Computed values

crystal; symmetry; theory; result
O3 V1 Zn1; Pnma, No. 62; r²SCAN+U; "n(Zn 3d) per atom summed over filled states 9.9; occupied Zn 3d band centre relative to the VBM -5.50 eV; n(V 3d) per atom summed over filled states 2.9; occupied V 3d band centre relative to the VBM -3.46 eV; n(O 2p) per atom summed over filled states 5.1; occupied O 2p band centre relative to the VBM -3.77 eV"
Bi6 La4 Rh7; Im-3m, No. 229; r²SCAN; "n(Bi 6s) per atom summed over filled states 1.6; Bi 6s-band center vs. EF (occupied states) -11.54 eV; n(Bi 6p) per atom summed over filled states 3.2; Bi 6p-band center vs. EF (occupied states) -3.46 eV"